Compound & Symmetry & System & Method & Computed widest gap near the Fermi level [eV] & Computed gap between filled and empty levels [eV] \\
\hline
Cd$_{3}$STe$_{2}$ & Imm2 & - & TASK & 1.814 & 1.814 \\
Cs2Ni3S4 & Fmmm & neutral S interstitial, 36-atom cell & r2SCAN+rVV10 & 1.058 & 1.058 \\
Sr2BN2F & Pnma & - & AM05 & 2.664 & 2.664 \\
GaAlS$_{3}$ & - & neutral S-site vacancy (VS) (next to 2 Al and 1 Ga) in a sheet, 20-atom host supercell & DFT (LDA) & 1.774 & 1.774 \\